Crystal  Symmetry  Case  Functional  Result
NdMnO4 (neodymium manganese oxide)  I41/amd  -  r2SCAN+U  density ρ 5.10 g/cm^3; E_hull (compound itself excluded from the hull) 59 meV atom⁻¹
AgCu2SbS4  I-42m  (101) slab  r2SCAN  surface formation energy 0.35 J m-2
Tl2Ge2Se5  C2/c  -  r2SCAN+rVV10, without spin-orbit coupling, at 300 K  conduction-band density of states effective mass 2.57 m0; DOS effective mass m_d* for holes 1.90 m0
stillwellite-type BaBAsO5  -  -  r2SCAN  formation energy per atom -2.40 eV per atom
CdSbO3  R3  -  DD-RSH-CAM with spin-orbit coupling  computed DD-RSH-CAM E_g(min. direct) − E_g(fundamental) 0.78 eV
Er-Mg-Pd compound ErMgPd  P-62m  -  r2SCAN  formation energy per atom -0.71 eV per atom
Gd3SnN (gadolinium tin nitride)  Pm-3m  -  r2SCAN  formation energy per atom -1.14 eV per atom
lanthanum tantalate (LaTaO4)  Pbcm  -  HSE06  computed bandgap 4.20 eV